Computed values

| formula | space group | case | method | free-carrier plasma energy [eV] |
|---|---|---|---|---|
| IrI2F2 | Cmmm | - | r²SCAN, from the optical spectrum | 3.18 |
| CaZn2Al2 | I4/mmm | wavelength: 633, thickness: 10 | PBEsol, from the optical spectrum | 6.30 |
| In3 Li2 | R-3m | - | r²SCAN, from the optical spectrum | 5.32 |
| C2 K1 O2 Zr3 | P3m1 | wavelength: 633, thickness: 10 | PBEsol, from the optical spectrum | 3.73 |
| Zr5Te4 | I4/m | - | r²SCAN, from the optical spectrum | 2.49 |
| SrPd2Al2 | I4/mmm | wavelength: 633, thickness: 10 | PBEsol, from the optical spectrum | 5.84 |
| Bi5 Ca2 Sb1 | P4/mmm | - | r²SCAN, from the optical spectrum | 6.74 |
| PtCuIn3Sn | Pmm2 | wavelength: 800, thickness: 10 | PBEsol, from the optical spectrum | 6.44 |
| Cd1 K1 Sn3 | I4mm | - | r²SCAN, from the optical spectrum | 5.15 |
| Cu2 O3 Sr1 | Pmmm | - | r²SCAN, from the optical spectrum | 4.29 |
| Al5 Pt3 Si1 | C2/c | - | r²SCAN, from the optical spectrum | 5.87 |
| A15 Mo3Pt | Pm-3n | - | r²SCAN, from the optical spectrum | 4.79 |